| compound | symmetry | case | method | theoretical bandgap [eV] | expt. |
|---|---|---|---|---|---|
| trigonal ordered AlSe0.75S0.25 | P3m1 | - | hybrid DFT (HSE06) | 1.9 | - |
| tetragonal ordered CoGa0.5Al0.5 | P4/mmm | under uniaxial strain of +2% in the [110] direction | WC | 0.0 | - |
| Zn2SSe | P3m1 | P3m1 order with 25% unlike pairs | PBE0@PBE | 3.1 | - |
| hexagonal Ba1 Lu2 Ti1 | P-6m2 | - | DFT-PBEsol | 0.0 | - |
| cubic SrTiO3 | Pm-3m | - | GW (G0W0@PBE) | 3.2 | band gap = 3.25 eV (perovskite, indirect) |
| orthorhombic NaLaTi2O6 (sodium lanthanum titanate) | Amm2 | - | hybrid DFT (HSE06) | 3.6 | - |
| zinc blende cadmium(II) telluride | - | biaxially strained by +1.2% in the (001) plane | B3LYP | 1.4 | unstrained CdTe (sphalerite, F-43m): band gap = 1.5 eV (at Γ) |
| KAlMo2O8 | P-3m1 | - | HSE06@PBE | 5.7 | - |